First-principles data

According to PET-OMat-S (machine-learned potential), ordered In$_{0.8}$Ga$_{0.2}$P$_{0.2}$As$_{0.8}$ (space group R3m, No. 160) has a B$_0$ of 52 GPa.